Zr3Cu4Si4 (Immm), (001)-oriented surface, terminated by a half layer of Zr, with 2 Cu beneath and, on the other side, terminated by a half layer of Zr, with ZrSi2 beneath by r2SCAN => mean surface energy 1.93 J/m², mean tensile surface stress averaged over directions 1.0 N/m
2H-AlN, V(Al)-Zn(Al) by HSE06 (remark: Zn_Al–v_Al(+1) can rearrange into a lower defect; Zn_Al–v_Al can rearrange into a lower defect; another spin is within 0.1 eV) => net spin moment (charge +1) 3 μB
SiO2, Zn migration by the interstitial mechanism, α-quartz, charge 0 by r2SCAN (remark: this method missed its lab check) => migration barrier (along [0 0 1]) 0.10 eV
HfxMn1−xB2 (x = 0.75) (P6/mmm), randomly mixed alloy by r2SCAN => mixing energy 64.9 meV/atom, interaction parameter 1.039 eV per shared site, density 9.75 g/cm³, volume above Vegard's law 2.6 %
CoSb2 (Pnnm), (010)-oriented surface, Sb-terminated, with Co beneath by r2SCAN => outer atoms move out from slab middle (Sb) 0.04 Å
galena (PbS) (Fm-3m), interstitial Mo, in the growth that favours it most by r2SCAN+rVV10 with HSE06 band edges (remark: further charges may be stable) => formation energy with Fermi level in mid gap 2.99 eV
breyite (CaSiO3) (P-1), Cl on O's site, site 2i at 0.41 0.38 0.41 by HSE06 => transition level above valence band (+1/-1) 4.75 eV, transition level below conduction band (+1/-1) 1.85 eV
perrierite-type Sr4Ti5Si4O22 (C2/m), (20-1)-oriented surface, terminated by a half layer of O, with Sr and O beneath, from the bulk band edges by HSE06 => electron affinity 2.73 eV
Bi2GeO5 (Cmc21), point defect N(O), 4a position (0, 0.42, 0.77), optimal growth conditions for forming this defect by r2SCAN with HSE06 band edges => formation energy with Fermi level in mid gap 2.53 eV
Hf2Al (I4/mcm), (100)-oriented surface, terminated by a half layer of Al, with Hf beneath by r2SCAN => work function 4.07 eV
BiCoSe (P213), P on Se's site, in the growth that favours it most by r2SCAN with HSE06 band edges => formation energy with Fermi level at valence band top (charge 0) 1.75 eV, formation energy with Fermi level at valence band top (charge -1) 1.75 eV
Fe3O4 (Cmcm), (001) surface, ending in FeO over O and, on the other side, ending in O over Fe by r2SCAN+U => mean surface energy 1.08 J/m², mean tensile surface stress averaged over directions -1.6 N/m
BiSc3S6 (P21/m), (100) surface, ending in S over Sc, S and S, from the bulk band edges by HSE06 => ionization energy 5.90 eV
Ba4B2ON4 (Cmce), point defect V(B) by r2SCAN with HSE06 band edges => unpaired electrons (charge +3) 0.00, unpaired electrons (charge +2) 1, unpaired electrons (charge +1) 2, unpaired electrons (charge 0) 1, unpaired electrons (charge -1) 0.00, unpaired electrons (charge -3) 0.00
SnB4S7 (Pmn21), (010)-oriented surface, Sn-terminated, with B2S2 beneath by r2SCAN => empty surface states below conduction bottom 0.80 eV, tensile surface stress averaged over directions -0.2 N/m
monoclinic HfO2 (P21/c), Sr(Hf)-Mg(Hf) by HSE06 (remark: the host may rearrange around Mg_Hf–Sr_Hf(0)) => metastable transition level above valence band (0/-1) 1.32 eV, metastable transition level below conduction band (0/-1) 4.36 eV